formula & case & method & remark & ¹¹⁵In nuclear quadrupole coupling constant (C_Q) [MHz] \\
\hline
InGaZnO4 (amorphous, quench rate = 3 K/ps) & In atom (bonded to 6 O at 2.07 to 2.42 Å), pristine, quenched model 4 & LAK on r²SCAN geometries & such values missed their lab check, which had only other elements; a learned potential made the glass & -251 \\